Calculated properties

transition-state theory with Eckart tunneling on ωB97M-V//ωB97X-D3(BJ) run on reaction of Si(CH₃)₄ with PH₃ to form CH₃Si(CH₃)₂PH₂ and CH₄ in the gas phase (remark: this method missed its lab check on rates) finished: log10 per-collision reaction probability (HPL, 100 °C) = -44.3, log10 per-collision reaction probability (HPL, 200 °C) = -35.8, log10 per-collision reaction probability (HPL, 300 °C) = -30.2, log10 per-collision reaction probability (HPL, 400 °C) = -26.2
transition-state theory with Eckart tunneling on ωB97M-V//ωB97X-D3(BJ) run on reaction of HfCl₃F with HF to form HfCl₂F₂ and HCl in the gas phase (remark: this method missed its lab check on rates) finished: log10 per-collision reaction probability (HPL, 100 °C) = -3.2, log10 per-collision reaction probability (HPL, 200 °C) = -3.4, log10 per-collision reaction probability (HPL, 300 °C) = -3.4, log10 per-collision reaction probability (HPL, 400 °C) = -3.5
transition-state theory with Eckart tunneling on ωB97M-V//ωB97X-D3(BJ) run on gas-phase protolysis PtH(MeCp)(CH3)2 + H2 → PtH2(MeCp)(CH3) + CH4 (remark: this method missed its lab check on rates; part of the path wasn't followed, so the barrier may be higher) finished: log10 per-collision reaction probability (HPL, 100 °C) = -29.6, log10 per-collision reaction probability (HPL, 200 °C) = -24.1, log10 per-collision reaction probability (HPL, 300 °C) = -20.4, log10 per-collision reaction probability (HPL, 400 °C) = -17.9
transition-state theory with Eckart tunneling on ωB97M-V//ωB97X-D3(BJ) run on reaction of Sn(CH₃)₂F₂ with HF to form Sn(CH₃)F₃ and CH₄ in the gas phase (remark: this method missed its lab check on rates) finished: log10 per-collision reaction probability (HPL, 100 °C) = -17.2, log10 per-collision reaction probability (HPL, 200 °C) = -14.5, log10 per-collision reaction probability (HPL, 300 °C) = -12.6, log10 per-collision reaction probability (HPL, 400 °C) = -11.3
transition-state theory with Eckart tunneling on ωB97M-V//ωB97X-D3(BJ) run on the gas-phase protolysis WH2Cp2 + HBr → WHCp2Br + H2 (remark: this method missed its lab check on rates) finished: log10 per-collision reaction probability (HPL, 100 °C) = -16.8, log10 per-collision reaction probability (HPL, 200 °C) = -13.9, log10 per-collision reaction probability (HPL, 300 °C) = -12.1, log10 per-collision reaction probability (HPL, 400 °C) = -10.8
transition-state theory with Eckart tunneling on ωB97M-V//ωB97X-D3(BJ) run on the gas-phase oxidative addition Ir(acac)(CO)2 + H2S → IrH(acac)(SH)(CO)2, acac: acetylacetonate (remark: this method missed its lab check on rates; may be far slower at low pressure) finished: log10 per-collision reaction probability (HPL, 100 °C) = -15.9, log10 per-collision reaction probability (HPL, 200 °C) = -13.4, log10 per-collision reaction probability (HPL, 300 °C) = -11.7, log10 per-collision reaction probability (HPL, 400 °C) = -10.5
transition-state theory with Eckart tunneling on ωB97M-V//ωB97X-D3(BJ) run on reaction of Ga(C₂H₅)(CH₃O)₂ with CH₃OH to form Ga(CH₃O)₃ and C₂H₆ in the gas phase (remark: this method missed its lab check on rates) finished: log10 per-collision reaction probability (HPL, 100 °C) = -13.9, log10 per-collision reaction probability (HPL, 200 °C) = -12.3, log10 per-collision reaction probability (HPL, 300 °C) = -11.1, log10 per-collision reaction probability (HPL, 400 °C) = -10.3
transition-state theory with Eckart tunneling on ωB97M-V//ωB97X-D3(BJ) run on gas-phase abstraction Al(CH3CH(CH3)O)(CH3)2 + CF3 → Al(CH3CH(CH3)O)(CH2)(CH3) + CHF3 finished: log10 per-collision reaction probability (HPL, 100 °C) = -9.3, log10 per-collision reaction probability (HPL, 200 °C) = -8.7, log10 per-collision reaction probability (HPL, 300 °C) = -8.3, log10 per-collision reaction probability (HPL, 400 °C) = -8.0